Calculated properties

We ran LDA on MgCo (Fd-3m) and found that its DOS within ~0.4 eV of EF is 1.144 states/eV per atom and its highest spin moment of any atom is 0.002 Bohr magnetons.